At the TPSS level, Pb4SSeTe2 (Pmm2) (remark: doubtful: it includes the strain energy of another functional's geometry) shows an energy relative to the Pmmm order of -33.97 meV/atom.
At the DFT-HSE06 level, Mn4TaTi3 (C2/m) (remark: doubtful: it includes the strain energy of another functional's geometry) shows an energy relative to the Pmmm order of -2.172 meV/atom.
At the MACE-MPA-0 (machine-learned potential) level, TaCoIr (Pmma) shows an energy relative to the Pmmm order of 7.718 meV/atom.
According to optPBE-vdW, Hf3NbN4 (Fmmm) (remark: doubtful: it includes the strain energy of another functional's geometry) has an energy relative to the Pmmm order of -7.536 meV/atom.
At the DFT-PBEsol level, Sn2CdPbTeSe3 (Pmm2) shows an energy relative to the Pmmm order of 2.809 meV/atom.
At the MS-B86bl level, Mn4V3Ti (C2/m) (remark: doubtful: it includes the strain energy of another functional's geometry) shows an energy relative to the Pmmm order of 1.195 meV/atom.
According to DFT (LDA), PtPdV (Pmmn) (remark: doubtful: it includes the strain energy of another functional's geometry) has an energy relative to the Pmmm order of 1.621 meV/atom.
At the DFT-HSE06 level, Ru4ZrHf3 (C2/m) (remark: doubtful: it includes the strain energy of another functional's geometry) shows an energy relative to the Pmmm order of -0.095 meV/atom.